First-principles data

At the DFT-r2SCAN level, Zr₆MoRh [I4/mmm] shows a mean Zr Bader volume of 19.6 Å3, a mean Mo Bader volume of 22.6 Å3 and a mean Rh Bader volume of 24.1 Å3.
According to DFT-r2SCAN, YbTaH7 [P21/m] has a mean Yb Bader volume of 16.3 Å3, a mean Ta Bader volume of 11.4 Å3 and a mean H Bader volume of 7.6 Å3.
At the DFT-r2SCAN level, ZrSb₂ [I4/mcm] shows a mean Zr Bader volume of 15.9 Å3 and a mean Sb Bader volume of 28.7 Å3.
At the DFT-r2SCAN level, Zr₃NiIr₂Al₃ [P6̄2m] shows a mean Zr Bader volume of 13.5 Å3, a mean Ni Bader volume of 25.0 Å3, a mean Ir Bader volume of 28.7 Å3 and a mean Al Bader volume of 9.5 Å3.
At the r2SCAN+rVV10 level, C₃₄H₂₀F₄O₂ [P1̄] shows a mean C Bader volume of 10.2 Å3, a mean H Bader volume of 6.3 Å3, a mean O Bader volume of 12.1 Å3 and a mean F Bader volume of 16.1 Å3.
At the r2SCAN+rVV10 level, C14H24Si2 [C2/m] shows a mean Si Bader volume of 4.5 Å3, a mean C Bader volume of 14.1 Å3 and a mean H Bader volume of 7.1 Å3.
At the DFT-r2SCAN level, Ni₃AlSi [C2/m] shows a mean Ni Bader volume of 13.0 Å3, a mean Al Bader volume of 5.2 Å3 and a mean Si Bader volume of 11.1 Å3.
According to DFT-r2SCAN, wollastonite (CaSiO₃) [P1̄] has a mean Ca Bader volume of 12.1 Å3, a mean Si Bader volume of 2.8 Å3 and a mean O Bader volume of 17.1 Å3.
According to DFT-r2SCAN, MgAl₃SiO₆(BO₃) [Pnma] has a mean Mg Bader volume of 5.0 Å3, a mean Al Bader volume of 3.3 Å3, a mean Si Bader volume of 2.8 Å3, a mean B Bader volume of 1.6 Å3 and a mean O Bader volume of 15.3 Å3.
At the DFT-r2SCAN level, Sr2MnCu3As4 [P-4m2] shows a mean Sr Bader volume of 18.1 Å3, a mean Mn Bader volume of 14.1 Å3, a mean Cu Bader volume of 14.7 Å3 and a mean As Bader volume of 24.3 Å3.
According to r2SCAN+rVV10, K₅Pa₃Te₈ [R3̄m] has a mean K Bader volume of 22.1 Å3, a mean Pa Bader volume of 24.5 Å3 and a mean Te Bader volume of 51.6 Å3.
According to r2SCAN+rVV10, RbCuWS₄ [P2₁/m] has a mean Rb Bader volume of 27.6 Å3, a mean Cu Bader volume of 13.3 Å3, a mean W Bader volume of 14.7 Å3 and a mean S Bader volume of 30.5 Å3.
According to r2SCAN+rVV10, Sr₂Au₂Bi [P4/mbm] has a mean Sr Bader volume of 19.0 Å3, a mean Au Bader volume of 31.2 Å3 and a mean Bi Bader volume of 39.6 Å3.
According to DFT-r2SCAN, K₂Re₃S₆ [C2/c] has a mean K Bader volume of 20.9 Å3, a mean Re Bader volume of 13.4 Å3 and a mean S Bader volume of 26.5 Å3.
According to DFT-r2SCAN, Ca₂SnRuO₆ [P2₁/c] has a mean Ca Bader volume of 11.3 Å3, a mean Sn Bader volume of 9.8 Å3, a mean Ru Bader volume of 10.8 Å3 and a mean O Bader volume of 12.7 Å3.
According to r2SCAN+rVV10, Ba₂SrThTe₇ [Imm2] has a mean Ba Bader volume of 28.9 Å3, a mean Sr Bader volume of 20.7 Å3, a mean Th Bader volume of 23.1 Å3 and a mean Te Bader volume of 44.1 Å3.